Task: estimate the r2SCAN result for an O atom (bonded to 4 Hf at 2.12 to 2.24 Å; 4.3 Å into the monoclinic HfO2(010) from the electrode's outer plane) in a stack of (010)-oriented monoclinic HfO₂ between (110)-oriented molybdenum electrodes with an additional 5.6 oxygen atoms per square nanometre (remark: one small model of the interface).
Answer: Bader charge of O (ground state) -1.38 e and gain of electrons on the atom with a core hole (in the bands within about 1 eV of the Fermi level) 0.00

Task: estimate the r2SCAN result for gallium(III) oxide in #12 (beta gallium oxide structure type, a axis longest, b axis shortest, beta = 104 deg).
Answer: Bader charge of O (on the site beside 4 Ga) -1.31 e, Bader charge of O (on the site beside 3 Ga) -1.30 e, Bader charge of Ga (on the site beside 6 O) 2.00 e and Bader charge of Ga (on the site beside 4 O) 1.91 e

Q: What does r2SCAN give for a Hf vacancy adjacent to H in an interstitial position in monoclinic hafnia in #14 (q = -3)?
A: The Bader charge of O (one atom 3.8 Å from the defect's centre) is -1.36 e and the Bader charge of Hf (one atom 3.9 Å from the defect's centre) is 2.64 e.

Q: What does r2SCAN give for an additional O atom in a-TiN (in one simulation cell, at the energetically most favorable site, 1.95, 1.99, 2.02 and 2.05 Å from neighboring Ti atoms) (remark: a learned potential made the glass)?
A: The Bader charge of O is -1.32 e, the rough partial volume of O is 4.4 Å³ and the largest displacement of a host atom (one of Ti) is 1.21 Å.

Task: estimate the r2SCAN on r2SCAN+rVV10 geometries result for an O atom (bonded to C, and to Si of the surface; accepting an H bond from O) of intact adsorbed acetylacetone (enol) on bare CoSi2(111), ending in a Si-Co-Si trilayer (coverage 0.91 per nm²).
Answer: Bader charge of O (ground state) -1.33 e, Bader charge of O (with the core hole, counting its charge) -0.82 e and adsorbate's gain of Bader electrons with the core hole (which overstates the charge transfer) 0.55

Q: What does r2SCAN give for H in an interstitial position in rock-salt magnesium oxide (charge -1, atom: O with 6 Mg at 1.97 to 2.24 Å, 2.1 Å from the defect)?
A: The Bader charge of O (ground state) is -1.66 e and the change in the Bader charge of O (from the perfect crystal) is 0.01 e.

Task: estimate the r2SCAN on r2SCAN+rVV10 geometries result for an O atom (bonded to 2 Ge of the surface) of reacted O2 (split into 2 × O (on Ge)) on bare (100)-oriented germanium surface with asymmetric dimers in a primitive (2×2) pattern (surface coverage 0.78 nm⁻²) (remark: other products may be lower).
Answer: Bader charge of O (ground state) -1.22 e, Bader charge of O (with the core hole, counting its charge) -0.76 e and adsorbate's gain of Bader electrons with the core hole (which overstates the charge transfer) 0.54

Q: What does r2SCAN on r2SCAN+rVV10 geometries give for a surface O atom (bonded to 5 Al; 2.1 Å below the adsorbate-free surface's top heavy atom) beside the adsorbed product of the step Hf(NEtMe)4 → Hf(NEtMe)3* + NEtMe* on pristine (0001) facet of α-phase Al₂O₃ (surface coverage 0.73 nm⁻²) (remark: the product may have lower forms)?
A: The Bader charge of O (ground state) is -1.70 e and the Bader charge of O (with the core hole, counting its charge) is -0.99 e.

Q: What does r2SCAN give for an Y vacancy in bixbyite yttria (charge -3, on the Y site with 6 O at 2.28 Å, atom: O with 3 Y at 2.13 to 2.24 Å, 2.6 Å from the defect)?
A: The Bader charge of O (ground state) is -1.42 e and the change in the Bader charge of O (from the perfect crystal) is 0.05 e.

Q: What does r2SCAN on r2SCAN+rVV10 geometries give for an O atom (bonded to H and C) of gaseous propionic acid (EtCOOH) (molecule in vacuo)?
A: The Bader charge of O (ground state) is -1.21 e and the Bader charge of O (with the core hole, counting its charge) is -0.71 e.

Task: estimate the r2SCAN result for B on Si's site next to Zr on Si's site in alpha-quartz SiO2 in P3221 (charge -1, atom: O with 1 B at 1.46 Å and 1 Zr at 1.89 Å, 1.5 Å from the defect).
Answer: Bader charge of O (ground state) -1.38 e and change in the Bader charge of O (from the perfect crystal) 0.24 e

Q: What does r2SCAN on r2SCAN+rVV10 geometries give for a surface O atom (bonded to 2 La, and to Hf of the adsorbate; 0.9 Å above the adsorbate-free surface's top heavy atom) beside the adsorbed product of the step HfCl4 → HfCl3* + Cl* on bare hexagonal La2O3(0001) (coverage 0.83 per nm²) (remark: the product may have lower forms)?
A: The Bader charge of O (ground state) is -1.29 e.

Task: estimate the r2SCAN result for a substitutional Si impurity at the Hf site adjacent to a substitutional Si impurity at the Hf site in ordered Hf₀.₅Zr₀.₅O₂ in #7 (polar orthorhombic phase, alternating Hf/Zr (001) layers, charge state 0).
Answer: Bader charge of O (one atom 3.2 Å from the defect's centre) -1.46 e, Bader charge of O (one atom 3.5 Å from the defect's centre) -1.30 e, Bader charge of O (one atom 3.6 Å from the defect's centre) -1.50 e, Bader charge of O (one atom 3.7 Å from the defect's centre, the lower in value of 2 sorts there) -1.41 e, Bader charge of O (one atom 3.7 Å from the defect's centre, the higher in value of 2 sorts there) -1.24 e and Bader charge of Hf (one atom 4.3 Å from the defect's centre) 2.64 e

Q: What does r2SCAN on r2SCAN+rVV10 geometries give for an O atom (bonded to C, and to Si of the surface) of intact adsorbed acetic acid on bare Si₀.₅Ge₀.₅(100) in the p(2×2) buckled-dimer reconstruction (surface coverage 0.82 nm⁻²) (remark: one random arrangement of the alloy)?
A: The Bader charge of O (ground state) is -1.36 e.

Task: estimate the r2SCAN result for Hf on In's site next to Hf on In's site in InGaZnO4 in P2/m (Ga and Zn ordered in rows, charge +2, on the In site with 6 O at 2.17 to 2.23 Å, atom: O with 2 Ga at 1.86 to 2.05 Å and 2 Zn at 2.04 Å, 5.0 Å from the defect).
Answer: Bader charge of O (ground state) -1.30 e and change in the Bader charge of O (from the perfect crystal) 0.00 e

Task: estimate the r2SCAN on r2SCAN+rVV10 geometries result for a surface O atom (bonded to Si, and to Zr of the adsorbate; 0.1 Å above the adsorbate-free surface's top heavy atom) beside reacted Zr(NMe2)4 (turned into C8H26N4Zr (with H2 from the slab, on O)) on 4H-SiC(0001) surface functionalized with one OH at each top-layer Si site (surface coverage 1.02 nm⁻²) (remark: an idealized termination; other products may be lower).
Answer: Bader charge of O (ground state) -1.48 e and Bader charge of O (with the core hole, counting its charge) -0.87 e